Calculated properties

* As1 Ca1 Se1 Y1 (R3m): r²SCAN+rVV10 electron effective mass 0.32 m₀